DFT results

| Crystal | System | Theory | Remark | Result |
|---|---|---|---|---|
| zirconium replacing one aluminum atom in the outermost layer of the (110) surface of NiAl terminated by aluminum and nickel | - | RPBE on rescaled rev-vdW-DF2 geometries | the same calculation in rev-vdW-DF2 missed its lab check on pure metals | substitution energy of Zr for Al relative to bulk Zr and bulk Al 0.21 eV; energy of segregation from the corresponding site 4.2 Å deep to this site (negative if favorable) -0.78 eV |
| substitutional I on the Si site 4.6 Å below the Si/Ti-terminated C54-TiSi$_{2}$(131) surface | shortest axis a, longest axis c | r²SCAN+rVV10 on rescaled rev-vdW-DF2 geometries | the same calculation in rev-vdW-DF2 missed its lab check on pure metals | E$_{sub}$ (I from HI(g) − ½H$_{2}$(g), Si to Si(s)) 2.35 eV |
| Na substituted at the Ni position in non-crystalline Ni$_{50}$Ta$_{50}$ | mean of the per-site values | RPBE on r²SCAN geometries | not checked against measurements; a learned potential made the glass; only 2 sites gave a value | substitution energy relative to bulk Na and bulk Ni 3.71 eV |
| NiSi(111) slab with one Rh atom substituted at the Si site 4.9 Å below its Ni/Si-terminated surface | lattice constants ordered b < a < c | r²SCAN+rVV10 on rescaled rev-vdW-DF2 geometries | the same calculation in rev-vdW-DF2 missed its lab check on pure metals | substitution energy of Rh for Si relative to bulk Rh and bulk Si 1.77 eV |
| Zr substituted at the Ru position in non-crystalline Ru$_{70}$Ta$_{30}$ | mean of the per-site values | r2SCAN | not checked against measurements; a learned potential made the glass | substitution energy relative to bulk Zr and bulk Ru 0.07 eV |
| single Ag_Ru defect in the first atomic layer of Al/Ru-terminated RuAl(110) | - | RPBE on rescaled rev-vdW-DF2 geometries | the same calculation in rev-vdW-DF2 missed its lab check on pure metals | substitution energy of Ag for Ru relative to bulk Ag and bulk Ru -0.36 eV; energy of segregation from the corresponding site 4.2 Å deep to this site (negative if favorable) -1.11 eV |
| Ti in place of one Ru atom in the top plane of the Ru(10-11) surface | - | r²SCAN+rVV10 on rescaled rev-vdW-DF2 geometries | the same calculation in rev-vdW-DF2 missed its lab check on pure metals | substitution energy of Ti for Ru relative to bulk Ti and bulk Ru -1.57 eV; energy of segregation from the corresponding site 4.4 Å deep to this site (negative if favorable) -0.41 eV |
| Ti substituted at the W position in non-crystalline Ta$_{40}$W$_{35}$Si$_{25}$ | mean of the per-site values | PBEsol on r²SCAN geometries | not checked against measurements; a learned potential made the glass; only 2 sites gave a value | substitution energy relative to bulk Ti and bulk W -0.69 eV |
| Sb_Si defect 5.0 Å beneath the Si/Ti-terminated (210) surface of TiSi | setting with a > c > b | RPBE on rescaled rev-vdW-DF2 geometries | the same calculation in rev-vdW-DF2 missed its lab check on pure metals | substitutional incorporation energy (Sb source: gaseous SbH$_{3}$ minus 3/2 H$_{2}$, Si sink: crystalline Si) 0.92 eV |
| niobium incorporated at one Si lattice site 4.5 Å beneath the IrSi(011) surface (Si-terminated) | lattice constants ordered b < a < c | r²SCAN+rVV10 on rescaled rev-vdW-DF2 geometries | the same calculation in rev-vdW-DF2 missed its lab check on pure metals; a whole plane shifted sideways, so it may depend on the slab's size | substitution energy of Nb for Si relative to bulk Nb and bulk Si 1.16 eV |
| H in place of one Cu atom 5.4 Å below the Cu(100) surface | H sits at the side of the vacancy, whose formation is included | RPBE on rescaled rev-vdW-DF2 geometries | the same calculation in rev-vdW-DF2 missed its lab check on pure metals | defect formation energy of substitutional H at Cu site, referenced to gaseous ½ H$_{2}$ and elemental solid Cu 1.28 eV |
| Zr in place of one Si atom 2.6 Å below the Si/Ti-terminated Ti5Si3(0001) surface | - | r²SCAN+rVV10 on rescaled rev-vdW-DF2 geometries | the same calculation in rev-vdW-DF2 missed its lab check on pure metals; the slab may have a lower magnetic state | substitution energy of Zr for Si relative to bulk Zr and bulk Si 3.83 eV; energy of segregation from the corresponding site 5.1 Å deep to this site (negative if favorable) -0.34 eV |
| Re substituted at the Ta position in non-crystalline Ta$_{50}$C$_{25}$N$_{25}$ | mean of the per-site values | PBEsol on r²SCAN geometries | not checked against measurements; a learned potential made the glass | substitution energy relative to bulk Re and bulk Ta 1.53 eV |
| Rh-for-Si substitution at one site 2.7 Å below the Si-terminated hexagonal MoSi$_{2}$(10$\bar{1}$1) surface | - | RPBE on rescaled rev-vdW-DF2 geometries | the same calculation in rev-vdW-DF2 missed its lab check on pure metals | substitution energy of Rh for Si relative to bulk Rh and bulk Si 0.85 eV; energy of segregation from the corresponding site 4.5 Å deep to this site (negative if favorable) -0.54 eV |
| Re substituted at the Ta position in non-crystalline Ta$_{50}$N$_{32}$O$_{18}$ | mean of the per-site values | RPBE on r²SCAN geometries | not checked against measurements; a learned potential made the glass | substitution energy relative to bulk Re and bulk Ta 1.24 eV |
| CoSi$_{2}$(110) slab with one Sc atom substituted at the Si site 1.9 Å below its Co/Si-terminated surface | - | RPBE on rescaled rev-vdW-DF2 geometries | the same calculation in rev-vdW-DF2 missed its lab check on pure metals | substitution energy of Sc for Si relative to bulk Sc and bulk Si 0.32 eV; energy of segregation from the corresponding site 3.8 Å deep to this site (negative if favorable) 0.02 eV |